Within r²SCAN+rVV10, the neutral magnesium self-interstitial (Mg_i) in monoclinic SnPb2MgTe4 in #10 (32-atom host supercell, chemical potentials taken from the elemental phases) (remark: doubtful: it includes the strain energy of another functional's geometry) is found to have a formation energy of 1.07 eV.
The (101) surface of Zr4NiAg in P4/mcc (4.1 Å film) was studied in WC (remark: doubtful: it includes the strain energy of another functional's geometry), where its surface energy equals 1.93 J/m2.
Within r²SCAN, the (100) surface of CaNiAsN in P4/nmm (5.5 Å film) is found to have a calculated band gap of 0.00 eV.
Within r²SCAN, a molybdenum atom occupying a niobium lattice site (Mo_Nb) (next to 4 Ge, 4 Nb, 4 Ni and 1 Si) in tetragonal Ni2Nb2GeSi in #99 (1 out of 8) is found to have a density of states within about 0.4 eV of the Fermi level of 0.654 states/eV per atom.
a rhombohedral Sn4CuPd2(10-11) slab in #166 (slab thickness = 11.0 Å) was studied in SOGGA (remark: doubtful), where its density of states within about 0.2 eV of the Fermi level equals 0.349 states/eV per atom.
Within HSE06, a thin film exposing the (11-20) face of MoBaF6 (ca. 11 Å thick, in the ordered crystal's own setting) is found to have a calculated band gap of 0.86 eV.
Within TASK, a boron atom occupying a carbon lattice site (B_C) (next to 3 Si and 1 Ta) in trigonal Ti2TaSiC4 in #156 (1 out of 16) is found to have a density of states within about 0.4 eV of the Fermi level of 0.214 states/eV per atom.
a rhombohedral CoTiSi4(11-20) slab in #166 (slab thickness = 5.4 Å) was studied in PBEsol, where its work function equals 4.54 eV.
Within HSE06, a cubic SnInSr2(1 1 0) slab in #225 (slab thickness = 8.5 Å) is found to have a density of states within about 0.2 eV of the Fermi level of 0.475 states/eV per atom.
tetragonal Sn2Si3 in #119 was studied in PBEsol, where its calculated gap between filled and empty levels equals 0.000 eV.
Zn substituting for B in CuBC4N4 in P-43m (1 in 4) was studied in r²SCAN, where its net spin moment of the cell equals 0.999 μB and its largest spin moment on one atom equals 0.217 μB.
Within rMS-RPBEl, the (100) surface of CoPdNi2 in I-4m2 (3.6 Å film) is found to have a density of states within about 0.2 eV of the Fermi level of 1.176 states/eV per atom, a spin polarisation near the Fermi level of -70.36 % and a largest spin moment on one atom of 2.072 μB.